Computed values

Q: What does r2SCAN+rVV10 give for an individual Zn atom on the (111) surface of Al (remark: this method missed its lab check on barriers)?
A: The Ed (hopping, easiest direction) is 0.063 eV.

Q: What does PBEsol give for an individual Re atom on the (110) surface of Ta (remark: the same calculation in r2SCAN+rVV10 missed its lab check on barriers)?
A: The Ed (hopping, easiest direction) is 0.882 eV.

Task: estimate the r2SCAN+rVV10 result for an individual Re atom on the (100) surface of Au (remark: this method missed its lab check on barriers; the adatom is metastable, as it's lower once it enters or rearranges the surface; it may sink or react before it hops).
Answer: Ed (hopping, easiest direction) 1.072 eV and barrier for replacement of a surface-layer atom by the adatom (exchange process) 0.070 eV

Task: estimate the r2SCAN+rVV10 result for an individual F atom on the (10-10) surface of Ru (remark: this method missed its lab check on barriers; the slab's magnetism may be an artefact).
Answer: Ed (hopping, easiest direction) 0.154 eV and hopping diffusion barrier E_hop along the next-easiest direction after the easiest 0.579 eV

Task: estimate the RPBE result for an individual Os atom on the (111) surface of Pd (remark: the same calculation in r2SCAN+rVV10 missed its lab check on barriers; functionals disagree on its spin; the slab's magnetism may be an artefact).
Answer: Ed (hopping, easiest direction) 0.092 eV

Q: What does RPBE give for a single Ag adatom on Cu(110) under 3% of biaxial tension (remark: not checked against measurements)?
A: The Ed (hopping, easiest direction) is 0.214 eV, the hopping diffusion barrier E_hop along the next-easiest direction after the easiest is 0.758 eV and the barrier for replacement of a surface-layer atom by the adatom (exchange process) is 0.442 eV.